Ba3Pd7In2 [C2/m], (100) surface, 9.4 Å film; DFT-r2SCAN; mean distance to the nearest neighbour: 2.831 Å; distance between the film's outermost nuclei: 8.416 Å; shortest distance between two atoms: 2.670 Å